Crystal & Case & Theory & Remark & Passivation reaction energy (negative if exothermic) exchanging atoms with graphite and H2 molecules (Fermi level at mid-gap of 4H-SiC) [eV] & Reaction energy for defect + CH4 → passivated defect + 1/2 H2 (negative if exothermic), Fermi level at midgap of 4H-SiC [eV] \\
\hline
C dangling bond (backed by three C, a C on a Si site of the top layer) with added CH3 near the interface of SiO2 on the polar faces of 4H-SiC (model 4) & 1.1 Å into the 4H-SiC from interface 1, the Si face, (0001), of 4H-SiC against SiO2 & HSE06 & one site in one model; the site was built around H, so may be tight; a lower structure may be missing; its depth differs with its charge; not checked against measurements & -1.60 & -0.23 \\